Computed values

[PET-OMat-S (machine-learned potential)] NiAg in No. 187, (11-20)-oriented surface, 8.2 Å film: E_surf = 1.05 J/m2
[DFT (PBE)] Ge₂SbAuTe₅ in No. 156, (11-20)-oriented surface, 8.5 Å film: average nearest-neighbor distance = 2.757 Å, vertical distance between the film's topmost and bottommost nuclei = 6.745 Å, smallest interatomic separation = 2.602 Å
[DFT (LDA)] MnP-type PdGe in Pnma, (001) surface, 12.4 Å film: workfunction = 4.73 eV
[DFT (PBEsol)] NbWAl₆ in No. 123, neutral aluminum monovacancy (V_Al) (next to 8 Al, 2 Nb and 2 W), 32-atom cell: D(E) averaged from about 0.4 eV below to about 0.4 eV above EF = 0.280 states/eV per atom
[DFT (PBEsol)] Pd₂AgSn₂ in No. 156, neutral antisite palladium on the silver sublattice (Pd_Ag), 30-atom cell, from the pure elements: formation enthalpy = -0.38 eV
[WC] HfTaNbC₃ in No. 164, substitutional zirconium on the hafnium site (Zr_Hf), 1 in 6: D(E) averaged from about 0.4 eV below to about 0.4 eV above EF = 0.277 states/eV per atom
[DFT (PBEsol)] diplatinum silicide (Pt₂Si) in No. 139, neutral platinum monovacancy (V_Pt), 24-atom cell, Si-rich: formation enthalpy = 0.83 eV
[DFT (LDA)] VNbO4 in P-421m: D(E) averaged from about 0.4 eV below to about 0.4 eV above EF = 0.424 states/eV per atom, spin polarization around the Fermi energy = 61.97 %, maximum atom-resolved spin moment = 1.539 μ_B
[DFT (PBEsol)] magnesium oxide (MgO), (110)-oriented surface, 7.5 Å film: ionization potential (IP) = 4.73 eV [observed: MgO (Fm-3m): ionisation energy 6.7 eV (MIES)]
[DFT (r2SCAN)] MnFeNi in No. 47, (110)-oriented surface, 8.0 Å film: D(E) averaged from about 0.2 eV below to about 0.2 eV above EF = 0.914 states/eV per atom, spin polarization around the Fermi energy = -38.42 %, maximum atom-resolved spin moment = 3.556 μ_B
[TPSS] 2H-tin disulfide, 2D sheet, 1 layer: electron affinity χ = 5.15 eV [observed: SnS2 (P-3m1): electron affinity 4.2 eV]
[DFT (r2SCAN)] manganese disulfide (MnS₂) in No. 205, (001)-oriented surface, 5.4 Å film: net magnetization = 1.00 μB/atom
[DFT (LDA)] Ge₃C in No. 156: D(E) averaged from about 0.2 eV below to about 0.2 eV above EF = 0.159 states/eV per atom
[DFT (PBEsol)] Hf₂SSe₃ in No. 156, substitutional bromine on the sulfur site (Br_S), 1 in 4: theoretical gap between the highest occupied and lowest unoccupied levels = 0.000 eV
[DFT (r2SCAN)] BaPb₃ in No. 166: D(E) averaged from about 0.4 eV below to about 0.4 eV above EF = 0.437 states/eV per atom
[WC] BaCd₂CSe in No. 156, neutral cadmium monovacancy (V_Cd) (3-fold site), under -1% of biaxial strain in the (0001) plane (on the ordered crystal's own axes), 30-atom cell (remark: doubtful: the moment doesn't fit the electron count, so bands are partly filled on this k-mesh): total spin moment per cell = 1.556 μ_B, maximum atom-resolved spin moment = 0.440 μ_B
[PET-MAD-S 1.6 (machine-learned potential)] AgCuAl3 in P3m1: elastic stiffness c44 = 31.58 GPa, ν_VRH = 0.342, polycrystalline longitudinal elastic wave velocity vl = 5.268 km s⁻¹, isotropic aggregate VS = 2.581 km s⁻¹, Debye characteristic temperature from elastic data = 341.2 K
[DFT (PBE)] Si₅PC₂ in No. 1, middle pair: D(E) averaged from about 0.4 eV below to about 0.4 eV above EF = 0.179 states/eV per atom, defect–defect interaction energy (negative if attractive) = -0.123 eV
[rigid-ion Morse (force field)] ilmenite-type cobalt titanate, (0001)-oriented surface, 9.2 Å film: E_surf = 0.98 J/m2
[DFT (r2SCAN)] CaEu in No. 187, (11-20)-oriented surface, 11.7 Å film (remark: doubtful): D(E) averaged from about 0.2 eV below to about 0.2 eV above EF = 0.957 states/eV per atom, spin polarization around the Fermi energy = 20.86 %
[PET-OMat-S+D3(BJ) (machine-learned potential)] Y₂ScIn₃N₆ in No. 5: bulk modulus B0 = 164 GPa
[DFT (PBE)] Cd₅HgS₃Te₃ in No. 156, substitutional bismuth on the tellurium site (Bi_Te) (site 2 of 3), 16.7% Bi: theoretical gap between the highest occupied and lowest unoccupied levels = 0.000 eV
[DFT (PBE)] cubic sodium selenoantimonate in No. 217, (001)-oriented surface, 14.8 Å film: electron affinity χ = 4.48 eV
[DFT (r2SCAN)] 2H-aluminum phosphide: theoretical Eg = 2.30 eV [observed: AlP (zinc blende, F-43m): band gap 2.43 eV (298 K)]
[rev-vdW-DF2] AuTlI₄ in No. 14: mean interlayer distance = 5.950 Å
[DFT (PBEsol)] In₂AlP₂Sb in No. 44, neutral aluminum monovacancy (V_Al), 30-atom cell: average outward breathing displacement of the defect's nearest neighbours = -0.318 Å, largest displacement of a host atom = 0.610 Å
[MACE-MPA-0 (machine-learned potential)] NiFe in P4/nmm, (110) surface, 7.0 Å film: E_surf = 2.47 J/m2
[HSE06@PBE] CaMg₂Bi₂ in No. 164: theoretical Eg = 1.17 eV
[DFT (LDA)] wurtzite silicon carbide: theoretical widest DOS gap near the Fermi level EF = 2.250 eV, theoretical gap between the highest occupied and lowest unoccupied levels = 2.250 eV [observed: band gap 3.3 eV (2H, 298 K, indirect, approximate)]
[PBE+D3(BJ)] Ta₂W₂Se₇Te in No. 1, substitutional chlorine on the selenium site (Cl_Se) (site 6 of 7), 1 in 14: ΔE_sub = -0.49 eV
[DFT (r2SCAN)] AlPSe₄ in No. 5, neutral aluminum monovacancy (V_Al), 36-atom cell, from the pure elements (remark: doubtful: it includes the strain energy of another functional's geometry): formation enthalpy = 4.02 eV
[DFT (r2SCAN)] CuInSTe in No. 24 (remark: doubtful: it includes the strain energy of another functional's geometry): enthalpy of formation = -0.47 eV per atom